First-principles data

When In₂GaAl₃Sb₆ (space group Cm) is calculated with DFT (LDA), the formation energy is -0.1 eV/atom.

When Sn2Zn2S3Se (space group P3m1) is calculated with DFT (PBEsol), the density is 4.357 g/cm³, the mean distance to the nearest neighbour is 2.454 Å, the lattice constant a is 3.814 Å, the lattice constant c is 16.44 Å and the mean distance from the Sn site to its 4 nearest neighbours is 2.899 Å.

We ran PET-MAD-S 1.6 (machine-learned potential) on Ga₂InAs₃ (space group Imm2) and found that its volume is 25 Å³/atom.

When InAlS₃ (space group R32) is calculated with DFT (LDA), the elastic constant C13 is 59.03 GPa, the elastic constant C33 is 150.7 GPa, the elastic constant C44 is 33.19 GPa, the Poisson's ratio (Hill average) is 0.323, the longitudinal speed of sound in a polycrystal is 5.954 km/s and the transverse speed of sound in a polycrystal is 3.047 km/s.

When VMnAs (space group P4/nmm) (+0.75% biaxial strain in the (100) plane) is calculated with DFT (PBE) (remark: doubtful: the cells may differ in a second way, such as a distortion that only some of them made, so their differences needn't come from the stated change), the net magnetic moment is 0.8 μB/atom.

We ran LDA+SOC on CuSnO2 (space group P4mm) (-3% uniaxial strain along [100]) and found that its calculated band gap is 0.0 eV.

When TeSe₅ (space group P1) is calculated with HSEsol, the calculated band gap is 0.8 eV.

When NbRuO₄ (space group P2₁/c) (at p = 4 GPa) is calculated with vdW-DF-cx, the net magnetic moment is 0.0 μB/atom.

We ran GW (G₀W₀@PBE) on zinc-blende silver chloride (+3% axial strain in the [110] direction) and found that its calculated band gap is 2.8 eV. As measured, unstrained AgCl (rock-salt, Fm-3m) has a band gap of 3.2 eV (300 K, indirect).

When ZnHgI₄ (space group P-4m2) is calculated with r2SCAN+rVV10, the hole mass (harmonic mean over directions) is 0.603 m_e.

We ran DFT (PBE) on CaSrHf2O6 (space group Pmm2) and found that its density is 6.743 g/cm³, its mean distance to the nearest neighbour is 2.143 Å, its lattice constant a is 4.116 Å, its lattice constant b is 8.233 Å, its lattice constant c is 4.219 Å and its mean distance from the Ca site to its 12 nearest neighbours is 2.917 Å.

We ran DFT (LDA) on Ga₂AlB₃N₆ (space group R3) and found that its hole mass (harmonic mean over directions) is 1.171 m_e.

When PbSiC₂ (space group P3m1) is calculated with DFT (r2SCAN), the bulk modulus is 145 GPa.

When NbWMo₂ (space group Fm-3m) is calculated with PET-OMat-S (machine-learned potential), the formation energy is -0.1 eV/atom.

We ran DFT (PBEsol) on a 2D sheet of manganese(II) bromide (cell parameters taken from FeBr₂) and found that its calculated band gap is 0.9 eV.

We ran DFT (PBEsol) on GeSiO₄ (space group C2) ((001) biaxial strain, ε = +2.4%) and found that its lattice constant a is 5.105 Å, its lattice constant b is 9.127 Å, its lattice constant c is 8.408 Å, its density is 2.793 g/cm³, its mean distance to the nearest neighbour is 1.650 Å and its shortest distance from Ge to its first shell of neighbours is 1.726 Å.